First-principles data

Compound & Case & Theory & Result \\
\hline
monoclinic (P21/c) Hf0.5Zr0.5O2 with Ti on 12.5% of the cation sites & clamped to the polar phase's (001) plane at -2% biaxial strain, in its own lowest orientation, one quasi-random Hf14Zr14Ti4O64 cell & r²SCAN+rVV10 & mean Bader charge of Ti 2.35 e; mean Bader charge of Hf 2.71 e; mean Bader charge of Zr 2.67 e; mean Bader charge of O -1.33 e \\
gas-phase formation of Ta(CH3)3BrCl and HCl from Ta(CH3)3Cl2 and HBr by protonolysis & - & ωB97M-V//ωB97X-D3(BJ) & Eckart tunneling factor at the highest transition state (100 °C) 1; Eckart tunneling factor at the highest transition state (200 °C) 1; Eckart tunneling factor at the highest transition state (300 °C) 1; Eckart tunneling factor at the highest transition state (400 °C) 1 \\